Simulation summary

the activated complex in the gas-phase protolytic reaction between RuCl₂(CO)₃ and HI that yields RuClI(CO)₃ and HCl (singlet path) was studied in ωB97X-D3(BJ), where its breaking Ru–Cl bond length equals 2.41 Å, its Mayer bond index of the breaking Ru···Cl bond equals 0.74, its breaking H–I bond length equals 1.68 Å, its Mayer bond index of the breaking H···I bond equals 0.78, its Ru···I separation in the nascent bond equals 2.72 Å and its Mayer bond order (MBO) of the Ru–I bond being formed equals 0.60.

the activated complex of the gas-phase reaction in which SiHCl₃ silylates RuCl₄ to yield Ru(SiCl₃)Cl₃ and HCl (singlet path) was studied in ωB97X-D3(BJ), where its breaking Ru–Cl bond length equals 2.42 Å, its Mayer bond index of the breaking Ru···Cl bond equals 0.82, its breaking H–Si bond length equals 1.83 Å, its Mayer bond index of the breaking H···Si bond equals 0.29, its Ru···Si separation in the nascent bond equals 2.39 Å and its Mayer bond order (MBO) of the Ru–Si bond being formed equals 0.73.